DFT results

| Formula | Space group | Functional | Result |
|---|---|---|---|
| AlB$_2$N$_2$P | I$\bar{4}$m2, tetragonal | PET-OMAD-S (machine-learned potential) | elastic stiffness constant C$_{44}$ 187.6 GPa; ν$_{VRH}$ 0.188; empirically predicted hardness H$_V$ 24.33 GPa; longitudinal acoustic velocity (polycrystalline average) 11.47 km/s; aggregate shear-wave velocity V$_S$ 7.110 km/s; elastic Debye temperature θ$_D$ 1108 K |
| Pb$_2$CdSnS$_4$ | Pmm2, orthorhombic | DFT-PBEsol | volume per atom 24 Å3/atom |